DFT results

ZrSe₂I₂ in C2/m was studied in HSE06+D3(BJ), where its conduction-band effective mass equals 0.85 m_e.

Within DFT (r2SCAN), CuInSb in P4/nmm (on the lattice of AuInSb) is found to have an intrinsic resistivity at 300 K of 20.9 μΩ·cm.

SrLaO₄ in Cm was studied in DFT (PBEsol), where its a-axis length equals 6.951 Å, its length of lattice vector b equals 4.051 Å, its unit cell dimension c equals 6.756 Å, its mass per unit volume equals 5.105 g/cc, its average nearest-neighbor distance equals 2.005 Å and its angle between the a and c axes of the conventional cell equals 96.60 °.

Within DFT (PBEsol), BaSrLa₄Cd₂O₁₀ in I422 (on the lattice of BaSrLa4Zn2O10) (remark: without LO-TO splitting) is found to have an ω_max(Γ) of 685 cm-1.

Within B3LYP, Al₅P₂As₂Sb in I-4m2 (on the lattice of Ga5P2As2Sb) is found to have a calculated minimum direct band gap of 2.277 eV.

YNiGa2 in R-3m was studied in DFT (PBEsol), where its intrinsic resistivity at 300 K equals 23.6 μΩ·cm.

rutile IrO₂ (+1.5% uniaxial strain along [001]) was studied in DFT (r2SCAN), where its a-axis length equals 4.465 Å, its unit cell dimension c equals 3.209 Å, its mass per unit volume equals 11.64 g/cc, its average nearest-neighbor distance equals 1.958 Å, its shortest Ir–neighbor distance in the first coordination shell equals 1.958 Å and its largest Ir–ligand distance in the first coordination shell equals 2.004 Å. Experimentally, unstrained IrO2 (rutile, P42/mnm) has a = 4.49, c = 3.14 Å. Experimentally, unstrained IrO2 (tetragonal, P42/mnm) has a density of 11.66 g/cm³.

Ga₂S₂Se in Cc (-3% biaxial strain in the (001) plane) was studied in DFT (PBEsol) (remark: without LO-TO splitting), where its ω_max(Γ) equals 393 cm-1.

Within LDA+SOC, MnCoNiIn in F-43m is found to have a net magnetization of 1.20 μ_B/atom.

Within DFT (PBEsol), AgAlSe₂ in P3m1 (+1.5% uniaxial strain along [1-100], other dimensions held) is found to have an energy relative to the unstrained structure of 1.457 meV per atom and a uniaxial stress (tension positive) of 1.514 GPa.

Within DFT (r2SCAN), LaNiO₂ in P4/mmm is found to have a density of states within about 0.4 eV of the Fermi energy of 0.132 states/eV per atom, a near-EF spin polarization of 46.61 % and a largest atomic spin magnetic moment of 0.926 Bohr magnetons.

Within DFT (PBEsol), SnGe2Si3N8 in R-3m is found to have an elastic tensor component C13 of 90.90 GPa, an elastic tensor component C33 of 551.6 GPa, an elastic tensor component C44 of 167.4 GPa, a ν (Hill average) of 0.203, an empirically estimated Vickers hardness of 27.62 GPa and an isotropic aggregate VP of 9.297 km/s.